wurtzite AlN with an Y cation site fraction of 16.7% and every dopant column along c fully occupied, stress-free, Al40Y8N48 cell
functional: r2SCAN+rVV10
mean in-plane Born effective charge of Al (plane normal to c): 2.58 e
Z*_33(Al), mean, with axis 3 along c: 2.62 e
mean in-plane Born effective charge of Y (plane normal to c): 3.30 e
Z*_33(Y), mean, with axis 3 along c: 3.48 e
mean in-plane Born effective charge of N (plane normal to c): -2.70 e
Z*_33(N), mean, with axis 3 along c: -2.77 e

Σ11 (77-1)/(-5-57)[1-10] asymmetric tilt grain boundary in fcc Rh
functional: DFT (r2SCAN)
min. Rh-Rh interatomic distance, d_min: 2.40 angstrom

a-Si3N4 with an areal density of 4.3 per nm² for NH2 and 4.3 per nm² for NH, reaction N-H* + Ru(dmpd)2 → N-Ru(dmpd)* + Hdmpd (Ru(dmpd)2 = bis(2,4-dimethylpentadienyl)ruthenium) at a full inhibitor layer of acetic acid (bound by AcOH + NH2* → C2H3O2* + NH3; 4.3 per nm²), less one molecule per cell,, 1.16 nm² cell
functional: rev-vdW-DF2//r2SCAN+rVV10
remark: not checked against measurements; its edge-sharing tetrahedra may be unusually reactive; one patch of a glass that a learned potential made; the slab has a lower form
energy of the separated products relative to the separated reactants: 1.27 eV

bond scission of adsorbed Ti(CH2)Cl3 that gives TiCl3* and CH2* on Si-terminated C54-type TiSi2(111)
functional: rev-vdW-DF2
remark: this method puts whole depositions too far uphill
ΔE of reaction with adsorbates at infinite separation: -0.11 eV

rutile GeO2 [P42/mnm, tetragonal], chromium at an interstitial site (Cr_i), in the growth that favours it most, with chemical potentials relative to the elements of -2.05 eV for Cr
functional: r2SCAN with HSE06 band edges
remark: a lower state may be missing; an unsure finite-size correction; not checked against measurements
formation energy at the VBM for charge state +3: -3.57 eV
formation energy with the Fermi level at midgap: 2.06 eV

methylated a-SiO2 representing SiOCH, with surface densities of 2.8 nm⁻² for Si-CH3 and 1.4 nm⁻² for OH, reaction O-H* + RuCp2 → O-Ru(C5H5)* + CpH (RuCp2 = bis(cyclopentadienyl)ruthenium) at a full inhibitor layer of acetic acid (bound by AcOH + OH* → C2H3O2* + H2O; 0.7 per nm²), 1.45 nm² cell, gas at 10 Pa
functional: transition-state theory on r2SCAN+rVV10
remark: not checked against measurements; one patch of a glass that a learned potential made; the slab may have a lower form; with estimated vibrations
log10(k_des/s⁻¹) of the gaseous product at 250 °C: 5.3
base-10 logarithm of the reactive sticking coefficient, 250 °C: -24.4

low-density a-InGaZnO4 (ρ = 4.75 g/cm³), Zn atom (with a share of the trapped electrons; neighbours O at 1.92, 2.09 and 2.09 Å; nearest metal Zn at 2.32 Å; 2.51 Å from the defect) at interstitial H (charge -1; as a hydroxyl; nearest metals Zn at 2.4 Å, Zn at 2.4 Å, Zn at 2.5 Å, Zn at 2.5 Å and Ga at 2.6 Å)
functional: DFT (r2SCAN)
remark: a learned potential made the glass; it may ionize in a larger cell; metals trap two of the electrons, and in HSE06 such forms are almost never as stable as charge +1
additional s electron count in the atom's sphere compared with its defect-free value: 0.11

amorphous In2O3, O atom (bonded to 3 In; 2.34 Å from the defect) at interstitial H (charge +1; as a hydroxyl; nearest metals In at 2.5 Å, In at 2.5 Å, In at 2.6 Å, In at 2.7 Å and In at 2.8 Å)
functional: DFT (r2SCAN)
remark: not checked against measurements; a learned potential made the glass; without the cell's charged background, about 0.2 eV higher per unit of positive charge; with the core hole its sign may differ
initial-state chemical shift of the O 1s binding energy from its mean in the defect-free film: -0.23 eV
O 1s BE shift (initial state only, same atom, defective minus pristine): 0.06 eV